Calculated properties

According to r²SCAN+rVV10, Sb3S4Cl [C2/m] has a density of 4.73 g/cm³, an energy above competing phases of 65 meV/atom and a cohesive energy of 3.14 eV/atom.
According to DFT-r2SCAN, LiZr2RhIn2 [P4/mmm] has a density of 7.54 g/cm³, an energy above competing phases of 98 meV/atom, a cohesive energy of 4.36 eV/atom and a states at Fermi level of 0.76 per eV per atom.